DFT results

crystal  method  result
(2/3 NC + 1/3 As)/3C-SiC(111) (C face, ε = −3%)  HSE06 hybrid DFT  ionization potential (IP) 10.0 eV; vacuum level relative to the conduction band minimum 8.00 eV
⅓ CN + ⅓ F + ⅓ I on Si(111) at −1% strain  HSE06 hybrid DFT  ionization potential (IP) 6.98 eV; vacuum level relative to the conduction band minimum 5.95 eV
diamond (111) with mixed Cl/H/N termination (1/3 ML each)  VASP (HSE06)  ionization potential (IP) 6.32 eV; vacuum level relative to the conduction band minimum 1.01 eV
equimolar H/OLi/SH monolayer on the silicon face of cubic SiC(111) under a strain of −0.5%  Ours   (r²SCAN)  ionization potential (IP) 4.53 eV
⅔ H + ⅓ I on Si(111) at −2.3% strain  HSE06 hybrid DFT  ionization potential (IP) 5.16 eV; vacuum level relative to the conduction band minimum 4.30 eV